With B3LYP-D4/C-PCM, we obtain for the first transition state in the aqueous cleavage of the Si-O bond of Si(OH)3-OH by acetic acid (3 further explicit waters, etchant at 1 mol/L, associative path; at this point: Si-O forms and H transfer) a Si-O distance (bond to the leaving group) of 1.666 Å, a magnitude of the imaginary frequency of 273 cm-1, a Si-O distance (forming bond) of 2.009 Å and an angle between the forming bond and the bond to the leaving group of 85 degrees.